4H-silicon carbide, Hf at the Si position (Hf<sub>Si</sub>), 4H, Si(k) site, neutral charge state, defect concentration 1×10²⁰ cm⁻³ by r2SCAN + T-matrix and Boltzmann transport (remark: this method missed its lab check) -> 300 K lattice thermal conductivity k<sub>⊥c</sub> 141 W m⁻¹ K⁻¹, κ<sub>ph</sub>(300 K) along c 121 W m⁻¹ K⁻¹
zinc blende gallium arsenide in F-43m, interstitial B atom (B<sub>i</sub>), q = +1, without phonon-carrier scattering by HSE06 (partly with r2SCAN force constants) + T-matrix and Boltzmann transport (remark: the same calculation in r2SCAN missed its lab check on dopants that give free carriers; the defect's scattering is probably a little low; from a small supercell, whose images affect the defect strongly) -> lattice contribution to the thermal conductivity at room temperature with 1 × 10¹⁷ defects per cm³ 46.1 W m⁻¹ K⁻¹, lattice thermal conductivity at room temperature for a defect concentration of 1 × 10¹⁸ cm⁻³ 45.3 W m⁻¹ K⁻¹, phonon contribution to the thermal conductivity at room temperature with 1 × 10¹⁹ defects per cm³ 39.8 W m⁻¹ K⁻¹, κ<sub>latt</sub>(300 K) at a defect concentration of 1×10²⁰ cm⁻³ 23.7 W m⁻¹ K⁻¹, 300 K lattice thermal conductivity at a defect density of 1E21 cm-3 10.1 W m⁻¹ K⁻¹
zincite (zinc oxide), N at the O position (N<sub>O</sub>), -1 charge state, 1 × 10²⁰ defects per cm³, excluding scattering by free carriers, isotropic average by PBEsol (partly with r2SCAN force constants) + T-matrix and Boltzmann transport (remark: the same calculation in r2SCAN missed its lab check on dopants that give free carriers) -> phonon thermal conductivity at room temperature with the defect's mass mismatch but unchanged force constants 46.4 W m⁻¹ K⁻¹
cubic boron arsenide, F at the As position (F<sub>As</sub>), defect charge -1, spin moment 1 μ<sub>B</sub>, off-site F configuration, n<sub>def</sub> = 1×10²⁰ cm⁻³, scattering by free carriers excluded by HSE06 (partly with r2SCAN force constants) + T-matrix and Boltzmann transport (remark: the same calculation in r2SCAN missed its lab check on dopants that give free carriers; leaves out scattering by the defect's spin or reorientation) -> phonon thermal conductivity at room temperature with the defect's mass mismatch but unchanged force constants 253 W m⁻¹ K⁻¹, phonon thermal conductivity at room temperature with defect-induced force-constant changes but no mass difference 104 W m⁻¹ K⁻¹
beta-silicon nitride in P6<sub>3</sub>/m, C at the N position (C<sub>N</sub>), N(2c) site on the threefold axis, neutral, 1 unpaired electron, defect concentration 1 × 10²⁰ cm⁻³, directionally averaged by r2SCAN + T-matrix and Boltzmann transport (remark: this method missed its lab check; leaves out scattering by the defect's spin or reorientation; this method makes the pure crystal's conductivity far too high) -> phonon thermal conductivity at room temperature with the defect's mass mismatch but unchanged force constants 203 W m⁻¹ K⁻¹, phonon thermal conductivity at room temperature with defect-induced force-constant changes but no mass difference 177 W m⁻¹ K⁻¹
α-gallium oxide in R-3c, Mg at the Ga position (Mg<sub>Ga</sub>), -1 charge state, 1 × 10²⁰ defects per cm³, excluding scattering by free carriers, isotropic average by PBEsol (partly with r2SCAN force constants) + T-matrix and Boltzmann transport (remark: the same calculation in r2SCAN missed its lab check on dopants that give free carriers; the defect's scattering is probably a little low) -> phonon thermal conductivity at room temperature with defect-induced force-constant changes but no mass difference 15.1 W m⁻¹ K⁻¹
wurtzite aluminum nitride, Se at the N position (Se<sub>N</sub>), charge +1, defect conc. 1E20 cm-3, w/o free-carrier scattering by HSE06 (partly with r2SCAN force constants) + T-matrix and Boltzmann transport (remark: the same calculation in r2SCAN missed its lab check on dopants that give free carriers; the defect's scattering is probably a little low) -> 300 K lattice thermal conductivity k<sub>⊥c</sub> 131 W m⁻¹ K⁻¹, κ<sub>ph</sub>(300 K) along c 130 W m⁻¹ K⁻¹
corundum (alumina), interstitial Li atom (Li<sub>i</sub>), charge +1, defect conc. 1E20 cm-3, w/o free-carrier scattering by PBEsol (partly with r2SCAN force constants) + T-matrix and Boltzmann transport (remark: the same calculation in r2SCAN missed its lab check on dopants that give free carriers; the defect's scattering is probably a little low) -> 300 K lattice thermal conductivity k<sub>⊥c</sub> 33.5 W m⁻¹ K⁻¹, κ<sub>ph</sub>(300 K) along c 33.8 W m⁻¹ K⁻¹
C in Fd-3m, Te on C's site, charge -1, 1 unpaired electron, Te relaxed off the site, no free-carrier scattering, 1e20 defects/cm³ by r2SCAN + T-matrix and Boltzmann transport (remark: this method missed its lab check on dopants that give free carriers; leaves out scattering by the defect's spin or reorientation) -> κ<sub>lat</sub> at room temperature with boundary scattering (L = 20 nm) 53.8 W m⁻¹ K⁻¹, κ<sub>lat</sub> at room temperature with boundary scattering (L = 100 nm) 118 W m⁻¹ K⁻¹, κ<sub>lat</sub> at room temperature with boundary scattering (L = 1000 nm) 180 W m⁻¹ K⁻¹
indium gallium zinc oxide in R3m, Y at the Ga position (Y<sub>Ga</sub>), ordered structural model, uncharged defect, orientation-averaged by HSE06 (partly with r2SCAN force constants) + T-matrix and Boltzmann transport (remark: the same calculation in r2SCAN missed its lab check; the real, disordered material conducts heat much less well) -> lattice contribution to the thermal conductivity at room temperature with 1 × 10¹⁷ defects per cm³ 25.4 W m⁻¹ K⁻¹, lattice thermal conductivity at room temperature for a defect concentration of 1 × 10¹⁸ cm⁻³ 25.4 W m⁻¹ K⁻¹, phonon contribution to the thermal conductivity at room temperature with 1 × 10¹⁹ defects per cm³ 25.1 W m⁻¹ K⁻¹, κ<sub>latt</sub>(300 K) at a defect concentration of 1×10²⁰ cm⁻³ 23.0 W m⁻¹ K⁻¹, 300 K lattice thermal conductivity at a defect density of 1E21 cm-3 16.7 W m⁻¹ K⁻¹
zinc blende boron phosphide in F-43m, interstitial Al atom (Al<sub>i</sub>), charge +3, defect conc. 1E20 cm-3, w/o free-carrier scattering by r2SCAN + T-matrix and Boltzmann transport (remark: this method missed its lab check on dopants that give free carriers) -> κ<sub>lat</sub> at room temperature with boundary scattering (L = 20 nm) 25.7 W m⁻¹ K⁻¹, κ<sub>lat</sub> at room temperature with boundary scattering (L = 100 nm) 58.6 W m⁻¹ K⁻¹, κ<sub>lat</sub> at room temperature with boundary scattering (L = 1000 nm) 125 W m⁻¹ K⁻¹
c-boron nitride, Be at the B position (Be<sub>B</sub>), charge -1, defect conc. 1E20 cm-3, w/o free-carrier scattering by r2SCAN + T-matrix and Boltzmann transport (remark: this method missed its lab check on dopants that give free carriers; the defect's scattering is probably a little low) -> κ<sub>lat</sub> at room temperature with boundary scattering (L = 20 nm) 64.4 W m⁻¹ K⁻¹, κ<sub>lat</sub> at room temperature with boundary scattering (L = 100 nm) 194 W m⁻¹ K⁻¹, κ<sub>lat</sub> at room temperature with boundary scattering (L = 1000 nm) 455 W m⁻¹ K⁻¹